DFT results

Within r2SCAN+SOC, β-Ni₄Mo (101) (slab thickness = 6.0 Å) is found to have a density of states within about 0.2 eV of the Fermi level of 1.236 states/eV per atom.

AlTiN₂ (11-20) [R-3m] (slab thickness = 4.3 Å) was studied in r²SCAN, where its density of states within about 0.2 eV of the Fermi level equals 0.553 states/eV per atom.

IrRu₅ (10-10) [P-62m] (slab thickness = 4.0 Å) was studied in r²SCAN (remark: doubtful), where its density of states within about 0.2 eV of the Fermi level equals 1.462 states/eV per atom.

Within GGA-PBEsol, Al₃ZnLa₃Si₂ (10-10) [P-62m] (slab thickness = 18.7 Å) is found to have a density of states within about 0.2 eV of the Fermi level of 0.398 states/eV per atom.